Simulation summary

When the Σ59 (553)[1-10] symmetric tilt grain boundary in bcc W is calculated with DFT (r2SCAN), the shortest W–W interatomic distance is 2.45 Å.
We ran r²SCAN+rVV10 on O₂ adsorbed on α-cristobalite SiO₂(101) with 4.9 F per nm² (coverage 0.61 per nm², intact) and found that its Bader charge on the adsorbate (net, positive for electron loss) is 0.00 e, its change in vacuum level on adsorption is -0.03 eV and its adsorbate magnetic moment, Hirshfeld spin analysis, magnitude is 1.98 μ_B.
When Cl interstitial in an amorphous In-Zn mixed oxide (In:Zn = 1:3 by moles of metal) (at a site where it rests at charge -1 as a chloride ion, with Cl bonded to Zn at 2.37 Å, Zn at 2.56 Å, Zn at 2.73 Å, Zn at 2.74 Å, Zn at 2.79 Å, Zn at 2.84 Å, Fermi level at the conduction band minimum, against ½Cl2) is calculated with HSE06 (relaxed in HSE06) (remark: a learned potential made the glass; not checked against measurements; one site in one model; includes a lasting rearrangement of the glass), the ΔE_f (charge -1) is 0.05 eV.
We ran optB88-vdW//rev-vdW-DF2 on the reaction of adsorbed H₂ with adsorbed F to form adsorbed HF and adsorbed H on molybdenum (111) (remark: the same calculation in rev-vdW-DF2 missed its lab check; only an estimate, as no saddle converged) and found that its activation energy E_a (reference: reactants adsorbed separately) is 0.72 eV.
When Hf substituting for Au at the unstable stacking fault for 1/6[112̄] slip on (111) in gold (Fm3̄m) is calculated with PBEsol on r²SCAN geometries (remark: not checked against measurements), the segregation energy at the site closest to the fault plane (negative = bound) is 0.060 eV and the E_seg at the most stable site near the fault, negative for binding is -0.010 eV.
We ran rev-vdW-DF2 on a single Sn adatom on bare TiN(100) (remark: the same calculation in r2SCAN+rVV10 missed its lab check on metal adatoms; the program warned about an electronic state) and found that its atomic adsorption energy with respect to the isolated atom (negative means binding) is -2.877 eV.
When Fe on Cd's site in zinc-blende CdS (F-43m) is calculated with DFT (r2SCAN), the d_min(Fe–S), q = 0 is 2.37 Å and the displacement of Fe from the lattice site in charge state 0 is 0.04 Å.
When F-43m GaAs containing 8.1×10²⁰ cm⁻³ of Se_As defects (3.7% of As sites) (periodic array of neutral dopants, at the undoped r2SCAN lattice, no spin-orbit coupling) is calculated with HSE06 on r²SCAN geometries (remark: not checked against measurements), the Fermi-surface band velocity as a fraction of the undoped band's, corrected for folding by the dopant superlattice is 0.97, the retained spectral weight (unfolded band, Fermi surface) is 93 %, the site-projected band weight on Se (Fermi surface) is 4.9 % and the percentage contribution of the replaced atom to the undoped band at the Fermi level is 1.4 %.
When SiH₃ adlayer on Si-terminated NbSi₂(101̄2) (1.53 nm² cell) is calculated with rev-vdW-DF2 (remark: at best metastable in rev-vdW-DF2), the work function Φ at 9.8 nm⁻² is 4.81 eV and the q_Bader per adsorbate (average, 9.8 nm⁻²) is -0.14 e.
When HfCp(NMe2)3 adsorbed on bare Ru(0001) (coverage 0.99 per nm², intact) is calculated with rev-vdW-DF2, the d_min(N_ads-Ru_surf) is 2.21 Å.
We ran DFT (r2SCAN) on an In atom (bonded to 5 O; 3.79 Å from the defect) at an O vacancy holding two H (charge 0; as two H on metals; the missing O was bonded to 1 In and 2 Ga; nearest metals Ga at 2.0 Å, Ga at 2.0 Å, In at 2.4 Å, Zn at 2.9 Å and Zn at 3.0 Å) in non-crystalline InGaZnO₄ (remark: such values missed their lab check, which had only other elements; a learned potential made the glass) and found that its ¹¹⁵In quadrupole coupling C_Q (eQV_zz/h) is -181 MHz and its η_Q is 0.56.
We ran r²SCAN-D4/SMD//B3LYP-D4 on the aqueous cleavage of the Si-Si bond of SiH2(OH)-SiH2PH2 (a cluster model of phosphorus-doped silicon) by HF (3 further explicit waters, etchant at 1 mol/L, associative path) (remark: this method missed its lab check) and found that its ΔG_RC relative to isolated reactants (T = 25 °C) is 20.2 kJ mol⁻¹, its ΔG_TS1 referenced to the separate reactants (Si–F bond making and H transfer, T = 25 °C) is 57.0 kJ mol⁻¹, its ΔG(INT) vs. separated reactants (adduct, 25 °C) is 47.0 kJ mol⁻¹, its ΔG‡ of TS2 for Si–Si scission with 2 H transfers at 25 °C, measured from the separated reactants is 83.4 kJ mol⁻¹ and its Gibbs energy ΔG of the post-reactive complex relative to the reactants at infinite separation (25 °C) is -86.5 kJ mol⁻¹.
We ran rev-vdW-DF2 on AlBrI₃* → AlBrI₂* + I* on the Al-terminated Al₃Ta(110) surface (remark: this method puts whole depositions too far uphill; a bond is so stretched that an adsorbate may be little more than its pieces) and found that its reaction energy with each species adsorbed separately is -0.69 eV.
We ran scalar-relativistic r²SCAN on the sulfur–iodine neutral-atom pair in isolation (lowest electronic state found, the interaction energy over the bare nuclei's repulsion) (remark: not checked against measurements) and found that its screening function at an interatomic distance of 2 Å is -0.000220 and its screening function at an interatomic distance of 2.2 Å is -0.000444.
When interstitial H next to interstitial N in monoclinic HfO2 (P21/c) (charge -1, spin 1/2, about C1 symmetry, nucleus: N with 1 H at 1.01 Å and 3 Hf at 2.21 to 2.32 Å, part of the defect and with the most spin) is calculated with hybrid DFT (HSE06) (remark: this charge is never the stable one), the a_iso(¹⁴N) is 27.1 MHz, the ¹⁴N anisotropic hyperfine constant b (A∥ = a + 2b) is 30.3 MHz, the local spin population from Voronoi analysis is 0.554 electrons, the s-orbital spin population in the atom's PAW sphere is 0.017 electrons and the p-projected spin magnetization within the atom's PAW sphere is 0.405 electrons.
We ran scalar-relativistic ωB97M-V on the iron–antimony neutral-atom pair in isolation (lowest electronic state found, relative to the separate atoms) (remark: not checked against measurements) and found that its pair interaction energy at an interatomic distance of 2.2 Å is -0.780 eV.
When the reactant complex of the gas-phase reaction Si(CH3)2(N(CH3)2)2 + cyclo[NHSiH2NHSiH2] → Si(CH3)2(N(CH3)2)(NHSiH2NHSiH2N(CH3)2) (singlet; second reactant: a molecular model of a silazane ring of two Si; surface modeled: silicon nitride) is calculated with ωB97X-D3(BJ), the Si-N distance (shorter bond that the reaction breaks) is 1.74 Å, the Si-N Mayer bond order (shorter bond that the reaction breaks) is 1.02, the Si-N distance (longer bond that the reaction breaks) is 1.78 Å, the Si-N Mayer bond order (longer bond that the reaction breaks) is 0.89, the Si–N bond length (shorter bond formed by the reaction) is 2.50 Å and the Mayer bond order (MBO) of the shorter Si–N bond made in the reaction is 0.20.
When ring-C6 adsorbed on Al/Sc-terminated Al3Sc(111) (ring-C6: a ring of bare carbon atoms) is calculated with rev-vdW-DF2 (remark: this method missed its lab check), the E_form using CH₄ gas and H₂ gas as references is 9.37 eV.
We ran RPBE//rev-vdW-DF2 on the CH₃CH(a) → CH₃C(a) + H(a) step on the C49-TiSi₂(021) slab terminated by Si (bulk cell with a < c < b) and found that its E_a from the adsorbed reactant is 0.79 eV.
We ran r²SCAN ΔSCF on r²SCAN+rVV10 geometries on a C atom (bonded to 3 H and Si; one of 3 alike) of intact adsorbed SiMe3(NMe2) on bare α-Al2O3(0001) (coverage 0.73 per nm²) (remark: its lab check passed, but had no case like this) and found that its C 1s binding energy (referenced to the vacuum level of the adsorbate-free surface, calibrated to one measured line) is 289.42 eV.
When one Li atom on a free-standing pristine TiS₂ monolayer with the octahedral 1T structure is calculated with r²SCAN+rVV10 (remark: this method missed its lab check), the maximum binding energy over all sites, relative to the free atom (positive = bound) is 3.50 eV, the saddle-point energy for passing through, measured from the free-atom limit is -0.22 eV, the energy at the most stable site relative to bulk Li is -1.88 eV and the E_TS for penetration vs. bulk Li is 1.40 eV.
We ran a mean-field microkinetic model on rev-vdW-DF2 (worse than guessing on published processes) on thermal ALD of Rh on Rh(111) from Rh(C2H4)2(acac), then HCOOH (doses: 10 Pa for 2 s then 100 Pa for 10 s, with 5 s purges, acac: acetylacetonate) (remark: this model missed its lab check; the model has no sink for the precursor's carbon, so any that stays limits growth; no growth of Rh, with solid C favoured; that may be false, as this functional puts deposition too far uphill; not yet steady) and found that its net per-cycle Rh growth at 200 °C is 0.00 atoms/nm².
When the yttrium–niobium neutral-atom pair in isolation (lowest electronic state found, relative to the separate atoms) is calculated with scalar-relativistic MP2 (remark: not checked against measurements; far from CCSD(T), as second order isn't enough), the pair interaction energy at an interatomic distance of 1.6 Å is 8.872 eV.
We ran r²SCAN+rVV10 on AlMe2Cl adsorbed on bare monoclinic WO3(001) (coverage 0.92 per nm², intact) (remark: not checked against measurements; counts from the monomer, though the vapour can be largely dimers; at best metastable, as a reacted form is lower in r2SCAN+rVV10) and found that its adsorption energy E_ads (negative = exothermic) is -1.79 eV.
We ran r²SCAN ΔSCF on r²SCAN+rVV10 geometries on a C atom (bonded to 3 H and C; one of 2 alike) of intact adsorbed AlMe2(OiPr) on bare Ir(111) (coverage 0.98 per nm²) (remark: its lab check passed, but had no case like this; partly dissociated, with a bond stretched by over 18%) and found that its E_B(C 1s) (E_F = 0, calibrated to one experimental line) is 284.31 eV.
When the gas-phase electron-impact dissociative ionization e + CrO₂Br → CrOBr⁺ + O + 2e is calculated with CCSD(T)//ωB97X-D3(BJ) (remark: not checked against measurements; some of this molecule's thresholds have a large triples correction; spin-contaminated; a ground state's spin is unsure), the thermodynamic threshold energy at 0 K is 13.82 eV.
When a missing O atom adjacent to Al incorporated on the Ti sublattice in anatase titanium dioxide (charge +2, spin 1/2, about C1 symmetry, nucleus: O with 3 Ti at 1.90 to 2.03 Å, 2.7 Å from the atom with the most spin) is calculated with hybrid DFT (HSE06) (remark: the defect's images may have set the spin's place), the ¹⁷O isotropic hyperfine coupling constant is -9.51 MHz, the ¹⁷O dipolar hyperfine coupling T (A∥ = a_iso + 2T) is -7.46 MHz, the local spin population from Voronoi analysis is 0.043 electrons, the s-orbital spin population in the atom's PAW sphere is 0.001 electrons and the p-projected spin magnetization within the atom's PAW sphere is 0.038 electrons.
We ran ωB97M-V//ωB97X-D3(BJ) on gaseous BCl3(AsH3) (name: (arsine)trichloroboron) (remark: not checked against measurements) and found that its vertical IP is 10.31 eV, its adiabatic EA (anion relaxes to weakly associated fragments) is 1.89 eV and its vertical detachment energy (VDE) of the anion as a loosely bound fragment complex is 5.03 eV.
We ran hybrid DFT (HSE06) on O adatom on a freestanding 1T-phase SnS₂ monolayer (remark: the same atoms are lower as another defect; one charge is never the lowest in HSE06 (negative U); such values missed their lab check) and found that its transition level ε(+/2+) measured from the VBM is 1.19 eV, its transition level ε(+/2+) measured down from the CBM is 1.34 eV and its defect level ε(+2/+1) with respect to the vacuum level is -6.25 eV.
When the gas-phase reaction Al(NHtBu)3 → Al(NH2)(NHtBu)2 + Me2C=CH2 is calculated with ωB97M-V//PBE0-D3(BJ) (remark: not checked against measurements), the ΔH(298 K) of reaction is 54.4 kJ mol⁻¹, the ΔG_rxn at 298 K and 1 bar is -6 kJ mol⁻¹, the ΔG_rxn at 500 K and 1 bar is -50 kJ mol⁻¹ and the ΔG_rxn at 700 K and 1 bar is -94 kJ mol⁻¹.
We ran transition-state theory on optB88-vdW//r²SCAN+rVV10 on H2O adsorbed on a full inhibitor layer of butanal (bound by butanal + H* → C4H9O*; 3.0 per nm²) on hydroxylated (1̄11) surface of monoclinic ZrO₂, with 4.5 bridging OH groups per nm² (1.33 nm² cell, gas at 10 Pa) (remark: r2SCAN+rVV10 missed its lab check on layers' densities and losses) and found that its log10 of the equilibrium site occupancy (fraction of sites) by the intact molecule at 250 °C, neglecting reactions is -1.2.
When cleavage of free ScOBr⁺ into ScBr and O with the charge retained on the O fragment is calculated with ωB97M-V//ωB97X-D3(BJ) (remark: not checked against measurements; a ground state's spin is unsure), the dissociation energy (T = 0 K) is 11.34 eV.